Q: What does HSE06 hybrid DFT give for Be<sub>2</sub>Tl<sub>2</sub>NaCsF<sub>8</sub> (P3m1)?
A: The theoretical minimum vertical gap between the valence and conduction bands is 5.81 eV, the ρ<sub>calc</sub> is 4.74 g/cm^3 and the E<sub>compound</sub> − E<sub>competing</sub> phases is 62 meV/atom.

Q: What does HSE06 hybrid DFT give for ZnSrSi<sub>2</sub>N<sub>4</sub> (P2<sub>1</sub>)?
A: The theoretical minimum vertical gap between the valence and conduction bands is 3.48 eV.

Q: What does HSE06 hybrid DFT give for MgSbS<sub>2</sub>Br (C2/m)?
A: The theoretical minimum vertical gap between the valence and conduction bands is 2.70 eV.

Q: What does HSE06 hybrid DFT give for WPb<sub>2</sub>CaO<sub>6</sub> (R3)?
A: The theoretical minimum vertical gap between the valence and conduction bands is 4.00 eV.